Computed values

Crystal & Symmetry & Case & Method & Remark & Result \\
\hline
C54 titanium disilicide & - & substitutional Li on the Ti site, x_Li = 25% & HSE12 & - & near-Fermi-level density of states (DOS, window half-width ≈ 0.4 eV) 0.252 states/eV per atom \\
NiAs-type SnCu & - & - & LAK & - & near-Fermi-level density of states (DOS, window half-width ≈ 0.4 eV) 0.294 states/eV per atom \\
hexagonal Zr4C2TeSe & P-6m2 & substitutional Sn on the Zr site (site 1 of 2), 1-in-16 replacement & DFT (r2SCAN) & - & near-Fermi-level density of states (DOS, window half-width ≈ 0.4 eV) 0.286 states/eV per atom \\
SrRuIrO6 & P312 & neutral F interstitial, 27-atom cell & DFT-PBEsol & - & near-Fermi-level density of states (DOS, window half-width ≈ 0.4 eV) 0.511 states/eV per atom; spin polarisation near the Fermi level 6.62 %; net μ_spin per cell 1.975 μ_B; highest spin moment of any atom 0.434 μ_B \\
triclinic NbW3Al2N6 & P1 & - & HSE12s & - & near-Fermi-level density of states (DOS, window half-width ≈ 0.4 eV) 0.293 states/eV per atom \\
trigonal Hf2ZrNb2S10 & P3m1 & substitutional vanadium on the Nb site (site 1 of 2), 1-in-6 replacement & rVV10 & - & near-Fermi-level density of states (DOS, window half-width ≈ 0.4 eV) 0.322 states/eV per atom; spin polarisation near the Fermi level 10.87 %; net μ_spin per cell 2.628 μ_B; highest spin moment of any atom 1.678 μ_B \\
tetragonal Mg2PdBi & P4/mmm & substitutional Ag on the Mg site, 1-in-16 replacement & DFT (LDA) & - & near-Fermi-level density of states (DOS, window half-width ≈ 0.4 eV) 0.354 states/eV per atom \\
rhombohedral Ta6Nb & R-3 & neutral Nb vacancy, simulation box of 35 atoms & DFT (r2SCAN) & - & near-Fermi-level density of states (DOS, window half-width ≈ 0.4 eV) 1.239 states/eV per atom \\
Sc2V3O8 & C2/m & - & DFT (r2SCAN) & - & near-Fermi-level density of states (DOS, window half-width ≈ 0.4 eV) 0.240 states/eV per atom; spin polarisation near the Fermi level 99.57 %; highest spin moment of any atom 1.662 μ_B \\
6R-tantalum diselenide & R3m & substitutional Te on the Se site (site 1 of 4), 1-in-16 replacement & rVV10 & doubtful: the cells may differ in a second way, such as a distortion that only some of them made, so their differences needn't come from the stated change & near-Fermi-level density of states (DOS, window half-width ≈ 0.4 eV) 0.562 states/eV per atom \\
Sr2CaIr & Pnma & neutral Xe interstitial, 32-atom cell & hybrid DFT (HSE06) & - & near-Fermi-level density of states (DOS, window half-width ≈ 0.4 eV) 0.431 states/eV per atom \\
tetragonal ScHfSb & P4/nmm & neutral interstitial Ar atom, simulation box of 24 atoms & r2SCAN+SOC & - & near-Fermi-level density of states (DOS, window half-width ≈ 0.4 eV) 0.661 states/eV per atom \\
hexagonal Y3PtAl3Si2 & P-62m & - & TM & - & near-Fermi-level density of states (DOS, window half-width ≈ 0.4 eV) 0.377 states/eV per atom \\
monoclinic NiAg5Cu6Sn4 & Pm & neutral Sn vacancy (next to 8 Ag and 4 Cu), simulation box of 32 atoms & DFT (r2SCAN) & - & near-Fermi-level density of states (DOS, window half-width ≈ 0.4 eV) 0.327 states/eV per atom \\
cubic Ta4GaTe4S4 & F-43m & - & DFT (r2SCAN) & - & near-Fermi-level density of states (DOS, window half-width ≈ 0.4 eV) 0.606 states/eV per atom \\
orthorhombic Mg7CuPb4 & Imm2 & dopants close together & DFT-PBEsol & - & near-Fermi-level density of states (DOS, window half-width ≈ 0.4 eV) 0.233 states/eV per atom; E_int of the pair (< 0 for attraction) -0.124 eV \\